First-principles data

Mg4ZnSTe4 (P1, No. 1); r²SCAN; formation energy: -1.04 eV/atom
Ag2CuSnSe4 (I-4); GGA-PBEsol; formation energy: -0.18 eV/atom